Simulation summary

- Pb3ZnSSe3 [Amm2]: HSE06 orientationally averaged effective hole mass (harmonic average) 0.371 m_0